- CaMgAl [P-62m, no. 189], aluminum-site germanium (next to 6 Ca and 3 Mg), substituted fraction x = 1/9: PET-OMat-S (machine-learned potential) substitution energy -1.25 eV
- TaIrGe [F-43m, no. 216], iridium-site cobalt, substituted fraction x = 1/8: DFT-r2SCAN substitution energy 0.93 eV
- vacancy-ordered double perovskite Rb2PtCl6 [Fm-3m], Sr substituting for Rb, 1 in 8: SevenNet-l3i5 (machine-learned potential) substitution energy -2.20 eV
- HfNi<sub>2</sub>Si<sub>2</sub> [I4/mmm, no. 139], nickel-site lithium, substituted fraction x = 1/10: DFT-HSE06 substitution energy 0.94 eV
- MoSCl<sub>3</sub> [P-1, no. 2], sulfur-site arsenic, substituted fraction x = 1/8: SevenNet-0+D3(BJ) (machine-learned potential) substitution energy 0.62 eV
- B5N3As2 [Cm], Si substituting for As (site 1 of 2), 1 in 6: DFT (LDA) (remark: doubtful: it includes the strain energy of another functional's geometry) substitution energy -0.74 eV
- MgRu<sub>2</sub>Ge<sub>2</sub> [I4/mmm, no. 139], magnesium-site manganese, substituted fraction x = 1/5: DFT-PBEsol substitution energy 1.83 eV
- Ba<sub>3</sub>ScSn<sub>2</sub>O<sub>9</sub> [P-3m1, no. 164], tin-site germanium, substituted fraction x = 1/6: r2SCAN+D3(BJ)-ATM (remark: doubtful: it includes the strain energy of another functional's geometry) substitution energy 0.35 eV
- orthorhombic ZnSiN<sub>2</sub> [Pna2<sub>1</sub>, no. 33], silicon-site vanadium, substituted fraction x = 1/8: r2SCAN+rVV10 substitution energy 1.65 eV
- Mg<sub>2</sub>ZrRh<sub>4</sub>Ge [P4/mmm, no. 123], zirconium-site niobium, substituted fraction x = 1/4: MS1 substitution energy 1.22 eV
- Fe<sub>3</sub>Ni<sub>13</sub> [P-6m2, no. 187], nickel-site gold (next to 12 Ni), substituted fraction x = 1/39: MACE-MPA-0 (machine-learned potential) substitution energy 0.66 eV
- double perovskite Sr<sub>2</sub>LuBiO<sub>6</sub>, lutetium-site hafnium, substituted fraction x = 1/4: OFR2 (remark: doubtful: it includes the strain energy of another functional's geometry) substitution energy -0.82 eV
- laitakarite (Bi<sub>4</sub>Se<sub>3</sub>), bismuth-site scandium (6-fold site), substituted fraction x = 1/16: DFT (LDA) (remark: doubtful: it includes the strain energy of another functional's geometry) substitution energy -2.81 eV
- SrSnO<sub>3</sub> [Imma, no. 74], strontium-site yttrium, substituted fraction x = 1/6: DFT-PBEsol substitution energy -0.61 eV
- chalcopyrite CuGaSe2 [I-42d], Zn substituting for Cu, 1 in 10: DFT-r2SCAN substitution energy 0.55 eV
- TiSn<sub>2</sub>O<sub>6</sub> [P4<sub>2</sub>/mnm, no. 136], oxygen-site chlorine (site 2 of 2), substituted fraction x = 1/24: SOGGA11 (remark: doubtful: it includes the strain energy of another functional's geometry) substitution energy 3.62 eV
- InGa5P4As2 [C222], Si substituting for As, 1 in 4: DFT (LDA) (remark: doubtful: it includes the strain energy of another functional's geometry) substitution energy 1.37 eV
- VMoO<sub>5</sub> [P4/n, no. 85], molybdenum-site tungsten, substituted fraction x = 1/4: DFT-r2SCAN (remark: doubtful) substitution energy -0.69 eV
- CsCuS [Cmcm], Cl substituting for S, 1 in 12: r2SCAN+rVV10 substitution energy 1.23 eV
- Ti<sub>2</sub>Ir<sub>2</sub>Co<sub>2</sub>ZnIn [P-4m2, no. 115], indium-site tin, substituted fraction x = 1/4: DFT-PBEsol substitution energy -0.31 eV
- TiNi<sub>4</sub>Cu [F-43m, no. 216], titanium-site molybdenum, substituted fraction x = 1/4: DFT-PBEsol substitution energy 1.72 eV
- Zr<sub>4</sub>FeNi [I422, no. 97], nickel-site copper, substituted fraction x = 1/4: SevenNet-0 (machine-learned potential) substitution energy 0.81 eV
- La<sub>6</sub>RhCo<sub>2</sub> [P-31m, no. 162], lanthanum-site zirconium, substituted fraction x = 1/18: DFT-r2SCAN substitution energy 0.67 eV
- Ru5Pt4 [I4/mmm], Cu substituting for Pt, 1 in 12: r2SCAN+rVV10 (remark: doubtful: it includes the strain energy of another functional's geometry) substitution energy 0.80 eV